- IrSn₃S₈ in #166: r²SCAN+rVV10 bare conduction-electron plasma energy E_p 1.66 eV, lowest principal unscreened plasma frequency 1.22 eV, first (lowest) plasmon energy 19.49 eV, absorptance averaged over the solar spectrum in the opaque limit 74 %, visible light transmittance of a 10 nm film 70 %, hyperbolic bandwidth 0.29 eV
- Pt₁₂Mn₃Ta in #123: r2SCAN spontaneous magnetization 0.68 T, degree of spin polarisation at the Fermi energy 16 %